Calculated properties

crystal & case & functional & remark & ¹⁷O quadrupolar coupling constant C_Q [MHz] & η (EFG) \\
\hline
non-crystalline InGaZnO4 & O atom (bonded to 1 In and 2 Ga at 1.83 to 2.20 Å), quenched structure 3, no defects & r²SCAN & such values missed their lab check; a learned potential made the glass & 4.84 & 0.13 \\